Computed values

Crystal, Space group, Method, Heat of formation [eV atom⁻¹]
Y3CuSe6, P-1, N12, -1.21
tetragonal PtInPb, P4/nmm, PBEsol, -0.33